| Compound | Case | Theory | Remark | Result |
|---|---|---|---|---|
| indium substituting for hafnium near the interface of amorphous HfO2 on amorphous InGa3Zn2O8 | distance to interface 1 = 0.4 Å, in a-HfO2, O coordination number 6 | TASK | one site in one model; a metastable level in HSE06; involves a charge at which the stack's own anions bond to each other; not converged with the cell's size; the same calculation in HSE06 missed its lab check | transition level above valence band of amorphous InGa3Zn2O8 (+1/0) 1.12 eV |
| nitrogen substituting for oxygen near the interface of amorphous Al2O3 on amorphous InGa3Zn2O8 | d = 1.1 Å from interface 1 into a-InGa3Zn2O8, first shell 2 Ga / 1 In | TASK | one site in one model; a metastable level in HSE06; the glass itself may hold the carrier; the same calculation in HSE06 missed its lab check | transition level above valence band of amorphous InGa3Zn2O8 (0/-1) 0.56 eV |